DFT results

1T-tin diselenide | HSE06+D3(BJ) | computed largest energy gap near the Fermi level: 1.318 eV | computed energy separation between the highest filled and lowest empty states: 1.318 eV [lab value: band gap = 0.97 eV (CdI2 type, single crystal, 300 K, indirect, forbidden transitions, optical absorption edge)]
GaSb [I-4m2], (100) surface, 10.9 Å film | vdW-DF3-opt2 | workfunction: 4.65 eV [lab value: GaSb (F-43m): work function = 4 eV (single crystal, (100) face, p-type)]
Nb3Ru [Cmcm], (001) slab, 9.0 Å thick film | DFT (r2SCAN) | density of electronic states g(E) within roughly 0.2 eV on either side of the Fermi level: 0.920 states/eV per atom
Zr2Zn3 [Cmcm] | DFT-PBEsol | minimum optical phonon frequency ω_min at the Γ point (imaginary modes negative): 58.40 1/cm
ZrPd5In4 [P4/mmm], (110) slab, 4.7 Å thick film | hybrid DFT (HSE06) | computed energy gap: 0.00 eV
Ta2WMn [Pmma], (001) slab, 8.8 Å thick film | DFT-PBEsol | density of electronic states g(E) within roughly 0.2 eV on either side of the Fermi level: 0.829 states/eV per atom
Re3As7 [Im-3m], Ge substituting for As (next to 1 As and 3 Re), 1 in 28 | OFR2 | density of electronic states g(E) within roughly 0.4 eV on either side of the Fermi level: 0.432 states/eV per atom
Cu4Al [P2_1/m], (010) slab, 8.3 Å thick film | DFT (LDA) (remark: doubtful: it includes the strain energy of another functional's geometry) | specific surface energy: 1.84 J/m²
CaMnCl4, Ga dopant on a Mn site in a sheet, 1 out of 6 | DFT (LDA) | IP: 5.98 eV
Sr2Rh5Zn5 [Pmmm], neutral Rh antisite on the Zn site (next to 4 Rh and 4 Zn), 24-atom host supercell, chemical potentials taken from the elemental phases | PET-MAD-S 1.6 (machine-learned potential) | ΔEf: 0.41 eV
Ag3Al4 [R3], neutral Al self-interstitial, 28 atoms per supercell | vdW-DF2 | density of electronic states g(E) within roughly 0.4 eV on either side of the Fermi level: 0.326 states/eV per atom
ZrNb2MoN4 [P3m1], neutral Zr vacancy, 32 atoms per supercell | MS1 | density of electronic states g(E) within roughly 0.4 eV on either side of the Fermi level: 0.229 states/eV per atom